Calculated properties

Si dangling bond (backed by two Si and one O) with added F near the interface of HfO2/SiO2 on Si(001) (model 2), 0.6 Å into the Si from interface 4, the lower (001) face of Si against SiO2
functional: HISS
remark: one site in one model; the site was built around H, so may be tight; a lower structure may be missing; not checked against measurements
detachment energy of fluorine as a free atom, with the charge state staying at 0: 6.30 eV
energy gained on binding a free fluorine atom when the Fermi level lies at the valence band maximum of silicon: 6.00 eV
energy gained on binding a free fluorine atom when the Fermi level lies at silicon mid-gap: 6.30 eV
F binding energy with respect to the isolated atom, Fermi energy at the conduction-band edge of Si (positive if binding is favourable): 6.30 eV

O vacancy with added F near the amorphous HfO2/amorphous InGaZnO4 interface, 2.4 Å into the amorphous InGaZnO4 from interface 1
functional: HSE
remark: one site in one model; includes a wider rearrangement of the stack; a lower structure may be missing; not checked against measurements
fluorine binding energy (positive when bound, relative to the free atom) for EF at the top of the valence band of amorphous InGaZnO4: 1.89 eV
E_bind of F (isolated-atom reference, positive = stable against loss of the atom), EF at mid-gap of amorphous InGaZnO4: 3.21 eV
E_bind of F (isolated-atom reference, positive = stable against loss of the atom), EF at the amorphous InGaZnO4 CBM: 4.52 eV

complex of added fluorine and a trivalent silicon center (back-bonded to three C) near the interface in structural model 3 of SiO2-covered polar-face 4H-SiC, 0.7 Å into the 4H-SiC from interface 1, the Si face, (0001), of 4H-SiC against SiO2
functional: HSE
remark: one site in one model; the site was built around H, so may be tight; a lower structure may be missing; not checked against measurements
detachment energy of fluorine as a free atom, with the charge state staying at 0: 6.47 eV
energy required to remove the bound F as a free atom when the Fermi level lies at the 4H-SiC valence band maximum (VBM): 4.93 eV
F removal energy referenced to the free atom at EF = (Ec + Ev)/2 of 4H-SiC (positive if bound): 6.47 eV
BE w.r.t. free F atom (positive = bound, EF at 4H-SiC CB edge): 6.17 eV

interface between SiO2 and Si(001), Si dangling bond (backed by three Si, a model of the Pb1 centre) with added F near the interface, 0.7 Å into the Si from interface 2
functional: HSE
remark: one site in one model; the site was built around H, so may be tight; a lower structure may be missing; not checked against measurements
detachment energy of fluorine as a free atom, with the charge state staying at 0: 5.63 eV
energy gained on binding a free fluorine atom when the Fermi level lies at the valence band maximum of silicon: 5.63 eV
energy gained on binding a free fluorine atom when the Fermi level lies at silicon mid-gap: 5.63 eV
F binding energy with respect to the isolated atom, Fermi energy at the conduction-band edge of Si (positive if binding is favourable): 5.45 eV

O vacancy with added F near the amorphous HfO2/amorphous SiO2 interface, 1.2 Å into the amorphous HfO2 from interface 1
functional: HISS
remark: one site in one model; a nearby site is lower; a lower state of another sort isn't counted; a lower structure may be missing; includes a wider rearrangement of the stack; not checked against measurements
fluorine binding energy (positive when bound, relative to the free atom) for EF at the top of the valence band of amorphous HfO2: 2.56 eV
E_bind of F (isolated-atom reference, positive = stable against loss of the atom), EF at mid-gap of amorphous HfO2: 5.74 eV

N on O's site with added F near the interface of amorphous Al2O3 on amorphous InGaZnO4, 2.5 Å into the amorphous InGaZnO4 from interface 1
functional: r²SCAN
remark: one site in one model; includes a wider rearrangement of the stack; not checked against measurements
detachment energy of fluorine as a free atom, with the charge state staying at +1: 3.78 eV

fluorine-decorated oxygen vacancy close to the a-Al2O3/bixbyite-In2O3(001) interface, 0.1 Å into the amorphous Al2O3 from interface 1
functional: r²SCAN
remark: one site in one model; a nearby site is lower; a lower state of another sort isn't counted; a lower structure may be missing; not checked against measurements
binding energy EB of F (free-atom reference, εF = E_VBM of cubic bixbyite In2O3, positive for exothermic binding): 3.68 eV
binding energy relative to an isolated F atom with the Fermi level at midgap of bixbyite In2O3 (positive = bound): 4.51 eV
Eb vs. free F atom (EF = Ec of bixbyite In2O3, > 0 if bound): 5.35 eV

O vacancy with added F near the interface of amorphous Al2O3 on β-Ga2O3(-201), 1.1 Å into the amorphous Al2O3 from interface 1
functional: r²SCAN
remark: one site in one model; not checked against measurements
detachment energy of fluorine as a free atom, with the charge state staying at +1: 7.45 eV
binding energy (positive if bound) relative to a free F atom (Fermi level at the CBM of β-Ga2O3): 6.95 eV

an O vacancy with added F near the interface of amorphous HfO2 on amorphous InGa3Zn2O8, 1.4 Å into the amorphous InGa3Zn2O8 from interface 1
functional: HISS
remark: one site in one model; includes a wider rearrangement of the stack; not checked against measurements
detachment energy of fluorine as a free atom, with the charge state staying at +1: 5.85 eV
E_bind of F (isolated-atom reference, positive = stable against loss of the atom), EF at the amorphous InGa3Zn2O8 CBM: 4.48 eV

O vacancy with added F near the amorphous Al2O3/amorphous InGaZn4O7 interface, 2.2 Å into the amorphous InGaZn4O7 from interface 1
functional: r²SCAN
remark: one site in one model; a lower structure may be missing; not checked against measurements
fluorine binding energy (positive when bound, relative to the free atom) for EF at the top of the valence band of amorphous InGaZn4O7: 5.00 eV
E_bind of F (isolated-atom reference, positive = stable against loss of the atom), EF at mid-gap of amorphous InGaZn4O7: 5.66 eV

an As dangling bond (backed by one Al, one Ga and one In) with added F near the interface of Al2O3 on As-terminated In0.5Ga0.5As(001), 0.8 Å into the In0.5Ga0.5As from interface 2, the lower As-terminated (001) face of In0.5Ga0.5As against Al2O3
functional: r²SCAN
remark: one site in one model; the defect moves or rebonds away from this site; the site was built around H, so may be tight; a lower structure may be missing; the passivant doesn't stay bonded at the defect; not checked against measurements
F binding energy Eb (free-atom reference, EF at the In0.5Ga0.5As VBM, positive = bound): 4.43 eV
F binding energy relative to the gas-phase atom (positive when bound, EF midway between the VBM and CBM of In0.5Ga0.5As): 4.62 eV

O vacancy with added F near the amorphous SiO2/amorphous InGaZnO4 interface, 2.2 Å into the amorphous InGaZnO4 from interface 1
functional: HISS
remark: one site in one model; a lower structure may be missing; not checked against measurements
fluorine binding energy (positive when bound, relative to the free atom) for EF at the top of the valence band of amorphous InGaZnO4: 2.31 eV
E_bind of F (isolated-atom reference, positive = stable against loss of the atom), EF at mid-gap of amorphous InGaZnO4: 4.08 eV

O vacancy with added F near the amorphous Al2O3/amorphous In3GaZn2O8 interface, 6.7 Å into the amorphous In3GaZn2O8 from interface 2
functional: r²SCAN
remark: one site in one model; the defect moves or rebonds away from this site; a lower structure may be missing; not checked against measurements
fluorine binding energy (positive when bound, relative to the free atom) for EF at the top of the valence band of amorphous In3GaZn2O8: 2.41 eV
E_bind of F (isolated-atom reference, positive = stable against loss of the atom), EF at mid-gap of amorphous In3GaZn2O8: 3.00 eV
E_bind of F (isolated-atom reference, positive = stable against loss of the atom), EF at the amorphous In3GaZn2O8 CBM: 3.59 eV

O vacancy with added F near the amorphous HfO2/amorphous InGaZn4O7 interface, 0.2 Å into the amorphous HfO2 from interface 1
functional: HSE
remark: one site in one model; includes a wider rearrangement of the stack; not checked against measurements
detachment energy of fluorine as a free atom, with the charge state staying at +1: 6.04 eV

Si dangling bond (backed by two Si and one Ge) with added F near the interface of HfO2/SiO2 on Si0.5Ge0.5(001) strained to Si, 0.6 Å into the Si0.5Ge0.5 from interface 1, the upper (001) face of Si0.5Ge0.5 against SiO2
functional: r²SCAN
remark: one site in one model; the site was built around H, so may be tight; a lower structure may be missing; not checked against measurements
detachment energy of fluorine as a free atom, with the charge state staying at 0: 5.79 eV
F binding energy Eb (free-atom reference, EF at the Si0.5Ge0.5 VBM, positive = bound): 5.79 eV
F binding energy relative to the gas-phase atom (positive when bound, EF midway between the VBM and CBM of Si0.5Ge0.5): 5.68 eV
binding energy with respect to free atomic fluorine for a Fermi level at the Si0.5Ge0.5 conduction-band edge (positive means favourable): 5.47 eV

Si dangling bond (backed by three O) with added F near the interface of SiO2 on Si0.75Ge0.25(110) strained to Si, 4.3 Å into the amorphous SiO2 from interface 2
functional: HSE
remark: one site in one model; the site was built around H, so may be tight; a lower structure may be missing; not checked against measurements
detachment energy of fluorine as a free atom, with the charge state staying at 0: 6.91 eV
F binding energy Eb (free-atom reference, EF at the Si0.75Ge0.25 VBM, positive = bound): 6.34 eV
F binding energy relative to the gas-phase atom (positive when bound, EF midway between the VBM and CBM of Si0.75Ge0.25): 6.79 eV
binding energy with respect to free atomic fluorine for a Fermi level at the Si0.75Ge0.25 conduction-band edge (positive means favourable): 6.91 eV

an O vacancy with added F near the interface of amorphous HfO2 on amorphous In2O3, 1.3 Å into the amorphous In2O3 from interface 1
functional: HISS
remark: one site in one model; a nearby site is lower; a lower state of another sort isn't counted; a lower structure may be missing; not checked against measurements
fluorine binding energy (positive when bound, relative to the free atom) for EF at the top of the valence band of amorphous In2O3: 1.98 eV
E_bind of F (isolated-atom reference, positive = stable against loss of the atom), EF at mid-gap of amorphous In2O3: 3.46 eV
E_bind of F (isolated-atom reference, positive = stable against loss of the atom), EF at the amorphous In2O3 CBM: 4.95 eV

O vacancy with added F near the amorphous HfO2/amorphous In3GaZn2O8 interface, 6.4 Å into the amorphous In3GaZn2O8 from interface 1
functional: r²SCAN
remark: one site in one model; a lower structure may be missing; not checked against measurements
fluorine binding energy (positive when bound, relative to the free atom) for EF at the top of the valence band of amorphous In3GaZn2O8: 3.42 eV
E_bind of F (isolated-atom reference, positive = stable against loss of the atom), EF at mid-gap of amorphous In3GaZn2O8: 4.01 eV
E_bind of F (isolated-atom reference, positive = stable against loss of the atom), EF at the amorphous In3GaZn2O8 CBM: 4.60 eV

an O vacancy with added F near the interface of orthorhombic Hf0.5Zr0.5O2(100) on amorphous SiO2, 0.3 Å into the orthorhombic Hf0.5Zr0.5O2 from interface 1
functional: HISS
remark: one site in one model; not checked against measurements
detachment energy of fluorine as a free atom, with the charge state staying at +1: 7.11 eV
detachment energy of fluorine as a free atom, with the charge state staying at 0: 4.22 eV
detachment energy of fluorine as a free atom, with the charge state staying at -1: 3.44 eV
binding energy (positive if bound) relative to a free F atom (Fermi level at the VBM of orthorhombic Hf0.5Zr0.5O2): 1.80 eV
binding energy (positive if bound) relative to a free F atom (Fermi level at mid-gap of orthorhombic Hf0.5Zr0.5O2): 5.02 eV
binding energy (positive if bound) relative to a free F atom (Fermi level at the CBM of orthorhombic Hf0.5Zr0.5O2): 3.06 eV

complex of fluorine with a Si dangling bond (back-bonded to 2 Si + 1 O) in the near-interface region of Al2O3 on Si(001), 0.6 Å into the Si from interface 2, the lower (001) face of Si against Al2O3
functional: HISS
remark: one site in one model; the site was built around H, so may be tight; a lower structure may be missing; not checked against measurements
detachment energy of fluorine as a free atom, with the charge state staying at 0: 6.19 eV
energy gained on binding a free fluorine atom when the Fermi level lies at the valence band maximum of silicon: 5.78 eV
energy gained on binding a free fluorine atom when the Fermi level lies at silicon mid-gap: 6.19 eV
F binding energy with respect to the isolated atom, Fermi energy at the conduction-band edge of Si (positive if binding is favourable): 5.56 eV

dangling bond on a Si atom back-bonded to three Si atoms, with F added, near the interface between Si2N2O and Si(001), 1.0 Å into the Si from interface 2
functional: HISS
remark: one site in one model; the site was built around H, so may be tight; a lower structure may be missing; not checked against measurements
detachment energy of fluorine as a free atom, with the charge state staying at 0: 5.47 eV
energy gained on binding a free fluorine atom when the Fermi level lies at the valence band maximum of silicon: 5.38 eV
energy gained on binding a free fluorine atom when the Fermi level lies at silicon mid-gap: 5.47 eV
F binding energy with respect to the isolated atom, Fermi energy at the conduction-band edge of Si (positive if binding is favourable): 5.32 eV

a Si dangling bond (backed by two Ge and one O) with added F near the interface of HfO2/SiO2 on Si0.75Ge0.25(001) strained to Si, 0.4 Å into the Si0.75Ge0.25 from interface 4, the lower (001) face of Si0.75Ge0.25 against SiO2
functional: HSE
remark: one site in one model; the site was built around H, so may be tight; a lower structure may be missing; not checked against measurements
detachment energy of fluorine as a free atom, with the charge state staying at 0: 6.23 eV
F binding energy Eb (free-atom reference, EF at the Si0.75Ge0.25 VBM, positive = bound): 6.23 eV
F binding energy relative to the gas-phase atom (positive when bound, EF midway between the VBM and CBM of Si0.75Ge0.25): 6.23 eV
binding energy with respect to free atomic fluorine for a Fermi level at the Si0.75Ge0.25 conduction-band edge (positive means favourable): 6.01 eV

V_O + F near the Si4O5N2/Si(001) interface, 0.3 Å into the amorphous Si4O5N2 from interface 1
functional: HSE
remark: one site in one model; not checked against measurements
detachment energy of fluorine as a free atom, with the charge state staying at 0: 4.40 eV
energy gained on binding a free fluorine atom when the Fermi level lies at silicon mid-gap: 4.40 eV
F binding energy with respect to the isolated atom, Fermi energy at the conduction-band edge of Si (positive if binding is favourable): 4.63 eV

complex of fluorine with a Ge dangling bond (back-bonded to 2 Ge + 1 O) in the near-interface region of Al2O3 on Ge(001), 0.2 Å into the Ge from interface 2, the lower (001) face of Ge against Al2O3
functional: HSE
remark: one site in one model; the site was built around H, so may be tight; a lower structure may be missing; not checked against measurements
detachment energy of fluorine as a free atom, with the charge state staying at 0: 4.12 eV
energy gained on binding a free fluorine atom when the Fermi level lies at the valence band maximum of germanium: 3.76 eV
energy gained on binding a free fluorine atom when the Fermi level lies at germanium mid-gap: 3.94 eV
F binding energy with respect to the isolated atom, Fermi energy at the conduction-band edge of Ge (positive if binding is favourable): 3.60 eV